First-principles data

At the DD-PBE0 on HSE06 geometries level, interstitial Si in 4H-SiC (P63mc) (4H polytype, charge +1, spin 1/2, about C1 symmetry, nucleus: Si with 3 C at 1.84 to 1.86 Å and 6 Si at 2.31 to 2.36 Å, part of the defect, 2.36 Å from the atom with the most spin) (remark: this charge is never the stable one; probably depends on the cell's size; sensitive to the k-mesh) shows a net spin within the atom's Voronoi cell of 0.039 electrons.
According to PBEsol on HSE06 geometries, the Co–In complex (Co_i–In_Si) in silicon (charge 0, spin 1, about C3v symmetry, nucleus: Si with 4 Si at 2.35 to 2.36 Å, 4.52 Å from the atom with the most spin, mean of 3 alike) has a net spin within the atom's Voronoi cell of 0.007 electrons.
At the r2SCAN on HSE06 geometries level, the W–Sc complex (W_Hf–Sc_Hf) in baddeleyite-type hafnia (charge -1, spin 1, about C1 symmetry, nucleus: Hf with 7 O at 2.04 to 2.24 Å, 3.41 Å from the atom with the most spin) shows a net spin within the atom's Voronoi cell of 0.004 electrons.